formula	case	method	remark	quadrupole interaction constant C_Q of the ⁷¹Ga nucleus [MHz]	electric-field-gradient (EFG) asymmetry η
amorphous InGaZnO4 of low density (5.24 g/cm³)	Ga atom (with a share of the trapped electrons; neighbours O at 1.88, 1.90 and 1.91 Å; nearest metal Ga at 2.56 Å; 1.63 Å from the defect) at an O vacancy with one H 2.8 Å away (charge -1; as H on metal; the missing O was bonded to 2 Ga and 2 Zn; the metals nearest to the vacant site are Ga at 1.5 Å, Ga at 1.6 Å, Zn at 2.5 Å, Zn at 2.8 Å and Ga at 3.6 Å)	HSE06 on r2SCAN geometries	such values missed their lab check; a learned potential made the glass; metals trap two of the electrons, and in HSE06 such forms are almost never as stable as charge +1	17.9	0.30